DFT results

Within PBEsol on HSE06 geometries, Nb on Hf's site next to interstitial F in monoclinic HfO2 (space group P21/c) (charge +1, spin 1/2, about C1 symmetry, nucleus: Hf with 7 O at 2.06 to 2.22 Å, 2.18 Å from the atom with the most spin) (remark: the isotropic part lacks core polarization) is found to have an isotropic ¹⁷⁷Hf hyperfine coupling a of -14.9 MHz and an axial ¹⁷⁷Hf hyperfine coupling b (A∥ = a + 2b) of -0.58 MHz.